Computed values

When BaSn2F6·H2O (P-1) is calculated with r2SCAN+rVV10, the heat of formation is -2.6 eV per atom. We ran r2SCAN on Ti4ReOs3 (Im-3m) and found that its heat of formation is -0.7 eV per atom. We ran r2SCAN on BaSrBiZnO6 (F-43m) and found that its heat of formation is -1.9 eV per atom. We ran r2SCAN on Cu5Be2Si2BS10 (I-4) and found that its heat of formation is -0.7 eV per atom.